Calculated properties

| formula | symmetry | system | functional | remark | result |
|---|---|---|---|---|---|
| Nb | Im-3m | free-standing (110) nanofilm (thickness 3.99 nm), 17-layer slab | PBEsol on rescaled r²SCAN geometries | a lower magnetic state may have been missed | density of states at the Fermi level 1.41 states/(eV atom) |
| Al3Sc | Pm-3m | In randomly substituted for Al, concentration 8% on the aluminum sublattice, 5.8 per 100 sites overall | r²SCAN on PBEsol geometries | - | density of states at the Fermi level 0.31 states/(eV atom) |
| Pt2Si | I4/mmm | free-standing (101) nanofilm (thickness 1.32 nm), 12 atomic planes, both surfaces ending in Pt 0.82 Å above the adjacent Si plane as cut | RPBE on rescaled r²SCAN geometries | - | density of states at the Fermi level 0.391 states/(eV atom) |
| Ta2N | P-3m1 | free-standing [2-1-10] NW (diameter 0.58 nm), 6 atoms/cell, cell formula Ta4N2 | RPBE on rescaled r²SCAN geometries | - | density of states at the Fermi level 0.566 states/(eV atom) |
| Ru | P63/mmc | Nb randomly substituted for Ru, concentration of 12.0 per 100 host sites | PBEsol | - | density of states at the Fermi level 0.82 states/(eV atom) |
| Ru2Al3 | I4/mmm | free-standing (110) nanofilm (thickness 0.65 nm), 3-layer slab | RPBE on rescaled r²SCAN geometries | - | density of states at the Fermi level 0.582 states/(eV atom) |
| NiSi | Pnma | Zr randomly substituted for Si, concentration 12% on the silicon sublattice, 6.2 per 100 sites overall | r²SCAN on PBEsol geometries | many defects may have changed form on relaxing; a cell changed shape, which a film might not allow | density of states at the Fermi level 0.32 states/(eV atom) |
| PdSi | Pnma | free-standing (010) nanofilm (thickness 0.86 nm), 5-layer slab | RPBE on rescaled r²SCAN geometries | - | density of states at the Fermi level 0.462 states/(eV atom) |
| amorphous solid Ru54W36C10 | - | amorphized by a melt-quench cycle | LDA on PBEsol geometries | a learned potential made the glass | density of states at the Fermi level 0.77 states/(eV atom) |
| W | Im-3m | Ge randomly substituted for W, concentration of 12.0 per 100 host sites | LDA on PBEsol geometries | - | density of states at the Fermi level 0.47 states/(eV atom) |
| PtSi | Pnma | free-standing [100] NW (diameter 1.17 nm), 40 atoms/cell, cell formula Pt20Si20 | PBEsol + non-self-consistent spin-orbit coupling on rescaled r²SCAN geometries | partly reconstructed from the ideal cut | density of states at the Fermi level 0.420 states/(eV atom) |
| amorphous solid Ni36Al54N10 | - | amorphized by a melt-quench cycle | PBEsol | a learned potential made the glass | density of states at the Fermi level 0.33 states/(eV atom) |
| PtAl2 | Fm-3m | free-standing (110) nanofilm (thickness 1.46 nm), 7-layer slab | RPBE on rescaled r²SCAN geometries | - | density of states at the Fermi level 0.432 states/(eV atom) |
| amorphous solid W60Si15C25 | - | amorphized by a melt-quench cycle | LDA on PBEsol geometries | a learned potential made the glass | density of states at the Fermi level 0.48 states/(eV atom) |
| Mo2N | I41/amd | free-standing 0.48 nm diameter [110] nanowire, 9 atoms per repeat, as Mo6N3 | r2SCAN | partly reconstructed from the ideal cut; magnetic here, unlike the bulk, perhaps spuriously; functionals differ widely on its moments; another spin state competes | density of states at the Fermi level (broadened, with the Fermi level inside its gap) 0.0068 states/(eV atom) |
| TaC | Fm-3m | free-standing (110) nanofilm (thickness 0.47 nm), 3-layer slab | RPBE on rescaled r²SCAN geometries | - | density of states at the Fermi level 0.448 states/(eV atom) |
| HfN | Fm-3m | free-standing (111) nanofilm (thickness 1.17 nm), 9-layer slab, Hf-terminated on both sides | PBEsol on rescaled r²SCAN geometries | functionals differ widely on its moments; another spin state competes | density of states at the Fermi level 0.787 states/(eV atom) |
| TiSi2 | Fddd | randomly placed Mg atoms on Ti sites, 11.9 per 100 lattice sites, or 36% of the Ti sites | r²SCAN on PBEsol geometries | - | density of states at the Fermi level 0.38 states/(eV atom) |
| amorphous solid W60B15N25 | - | amorphized by a melt-quench cycle | LDA on PBEsol geometries | some light atoms bonded to each other; a learned potential made the glass | density of states at the Fermi level 0.46 states/(eV atom) |
| NiAl | Pm-3m | Si randomly substituted for Al, concentration 50% on the aluminum sublattice, 25.0 per 100 sites overall | r²SCAN on PBEsol geometries | - | density of states at the Fermi level 0.25 states/(eV atom) |
| Ir | Fm-3m | F randomly substituted for Ir, concentration of 12.0 per 100 host sites | PBEsol | the lattice partly rebuilt itself on relaxing | density of states at the Fermi level 0.91 states/(eV atom) |
| Al3Zr | I4/mmm | Cl randomly substituted for Zr, D0₂₃-type, 5.8 in every 100 lattice sites, corresponding to 23% of the zirconium sites | PBEsol | many defects may have changed form on relaxing | density of states at the Fermi level 0.29 states/(eV atom) |